Calculated properties

beta-YF3, point defect Ca_Y, with the pure elements as reservoirs
functional: HSE06
remark: a lower state may be missing; a hybrid suits this metal reservoir poorly; not checked against measurements
defect formation enthalpy with the Fermi energy at midgap: 2.37 eV
ground-state defect charge for E_F − E_V = E_g/2: -1 e
defect formation energy of the +1 charge state for E_F at the valence band edge: 6.09 eV
defect formation energy of the 0 charge state for E_F at the valence band edge: 6.44 eV
defect formation energy of the -1 charge state for E_F at the valence band edge: 7.49 eV

rhombohedral BaTiO3 (R3m), interstitial Zn, with the pure elements as reservoirs
functional: rev-vdW-DF2 with HSE06 band edges
remark: a lower state may be missing; not checked against measurements
defect formation enthalpy with the Fermi energy at midgap: 2.49 eV
ground-state defect charge for E_F − E_V = E_g/2: 2 e

InAl3As4 (P-43m), interstitial Cu, an ordered alloy, with the pure elements as reservoirs
functional: r2SCAN with HSE06 band edges
remark: a lower state may be missing; not checked against measurements
defect formation enthalpy with the Fermi energy at midgap: 1.35 eV
ground-state defect charge for E_F − E_V = E_g/2: 1 e

MgZn7Se8 (No. 216), point defect C_Se, an ordered alloy, on the 16e site with 3 Zn + 1 Mg neighbours at a mean 2.47 Å, with the pure elements as reservoirs
functional: HSE06
remark: not checked against measurements
defect formation enthalpy with the Fermi energy at midgap: 5.75 eV
ground-state defect charge for E_F − E_V = E_g/2: -1 e
defect formation energy of the +2 charge state for E_F at the valence band edge: 5.79 eV
defect formation energy of the +1 charge state for E_F at the valence band edge: 5.97 eV
defect formation energy of the 0 charge state for E_F at the valence band edge: 6.43 eV
defect formation energy of the -1 charge state for E_F at the valence band edge: 7.00 eV